First-principles data

amorphous indium gallium oxide with an atomic In:Ga ratio of 2:1, In atom (with a share of the trapped electrons; neighbours O at 2.09, 2.11, 2.14 and 2.45 Å; nearest metal In at 2.81 Å; 3.11 Å from the defect) at interstitial H (charge -1; as a hydroxyl; nearest metals Ga at 2.4 Å, In at 2.6 Å, Ga at 2.8 Å, In at 3.0 Å and In at 3.1 Å)
functional: r²SCAN
remark: such values missed their lab check, which had only other elements; a learned potential made the glass; metals trap two of the electrons, and in HSE06 such forms are almost never as stable as charge +1
¹¹⁵In quadrupolar coupling constant C_Q: -205 MHz
ηQ: 0.75

amorphous indium zinc oxide with an atomic In:Zn ratio of 2:1, In atom (bonded to 6 O at 2.15 to 2.35 Å), defect-free, quenched sample 5
functional: r2SCAN with semicore states
remark: such values missed their lab check, which had only other elements; a learned potential made the glass
¹¹⁵In quadrupolar coupling constant C_Q: -190 MHz